Calculated properties

* bixbyite In₂O₃ (space group Ia-3), Mo-on-In substitution (MoIn), charge +1, spin 1, on the In site with 6 O at a mean 2.19 Å, about C2 symmetry, nucleus: In with 6 O at 2.13 to 2.28 Å, 3.85 Å from the atom with the most spin, mean of 2 alike: PBEsol on HSE06 geometries (remark: rough, as it's sensitive to the k-mesh; the isotropic part lacks core polarization) A_iso(¹¹⁵In) 15.2 MHz, ¹¹⁵In anisotropic HF coupling A_aniso (A∥ = A_iso + 2A_aniso) 0.79 MHz